{"compound": "cobalt", "system": "(0001)-oriented film, ≈8 Å thick, Co → Pd substitution at the outermost Co sites", "method": "DFT (PBE)", "N(E) within ~0.2 eV of EF [states/eV per atom]": 1.001, "DOS spin polarization near EF [%]": -58.76, "largest local magnetic moment (spin contribution) [Bohr magnetons]": 1.759}